Calculated properties

compound, space group, functional, calculated direct band gap [eV], experimental value
wurtzite HgS, P63mc, HSE06+D3(BJ), 0.491, "HgS (red HgS, P3121): band gap 2.1 eV"
Be₂CdZnSe₄, P3m1, DD-r²SCANH+SOC, 2.656, -